{"formula": "a single F adatom on bare AlN(10-10)", "xc": "DFT (PBEsol)", "remark": "not checked against measurements", "adsorption energy relative to the free atom (negative = bound) [eV]": -4.752}
{"formula": "Be4B", "sg": "P4/nmm", "case": "r2SCAN structure", "xc": "hybrid DFT (HSE06)", "v_F (Fermi-surface average) [×10⁵ m/s]": 13.4}
{"formula": "gaseous SiF(OH)2", "case": "name: fluorodihydroxosilicon", "xc": "ωB97M-V//ωB97X-D3(BJ)", "E(cation//cation) − E(cation//neutral) [eV]": -1.54, "anion energy change on optimisation from the neutral molecule's geometry [eV]": -0.72}
{"formula": "the reaction SiI2OCH(CH2N(CH3)2)(CH3)* → SiIOCH(CH2N(CH3)2)(CH3)* + I* on Ni/Si-terminated NiSi(111)", "xc": "harmonic transition-state theory on RPBE//rev-vdW-DF2", "log10 k_fwd (s⁻¹) at 200 °C": 11.2, "log10 k_fwd (s⁻¹) at 300 °C": 11.5, "log10 k_fwd (s⁻¹) at 400 °C": 11.7, "log10(k_rev/s⁻¹) at 300 °C, per site at unit coverages": 7.9}
{"formula": "Si2N2O in non-crystalline form", "case": "one He atom, at one cell's lowest site, centred 2.48 Å from the nearest atom of the undisturbed glass, closest contact He to O 2.50 Å", "xc": "PBE0-D3(BJ) on r2SCAN+rVV10 geometries", "remark": "not checked against measurements; a learned potential made the glass", "ΔE_sol (free gas → dissolved state, negative if exothermic) [eV]": 0.08}
{"formula": "gaseous Hf(NMe2)2", "case": "name: bis(dimethylamido)hafnium", "xc": "ωB97X-D3(BJ)", "Hf partial atomic charge (Hirshfeld) [e]": 0.30, "q_Hirshfeld per NMe2 ligand [e]": -0.15}
{"formula": "bare TiN(100)", "case": "tricarbonyl(trimethylenemethane)ruthenium adsorbed on a full inhibitor layer of benzenethiol (bound by PhSH → C6H5S* + ½ H2; 2.8 per nm²), 1.78 nm² cell, gas at 10 Pa", "xc": "transition-state theory on optB88-vdW//r2SCAN+rVV10", "remark": "not checked against measurements; its electronic state is in doubt; with estimated vibrations", "log₁₀ of the equilibrium fractional surface coverage of the undissociated molecule at 250 °C, reactions excluded": -8.1}
{"formula": "β-trisilicon tetranitride", "case": "Si-site As, charge 0, spin 1/2, about Cs symmetry, nucleus: Si with 4 N at 1.68 to 1.73 Å, 3.02 Å from the atom with the most spin, mean of 2 alike", "xc": "hybrid DFT (HSE06)", "remark": "this charge is never the stable one; the isotropic part lacks core polarization", "²⁹Si isotropic hyperfine coupling constant [MHz]": -18.8, "axial spin-dipolar term b of the ²⁹Si A-tensor (A∥ = a_iso + 2b) [MHz]": -3.33}